Calculated properties

r²SCAN predicts that the V_Al–Sc_Al center in wurtzite aluminum nitride (P63mc) (charge -3, atom: Sc with 5 N at 1.94 to 2.65 Å, part of the defect) has a ground-state Bader charge of Sc of 1.85 e.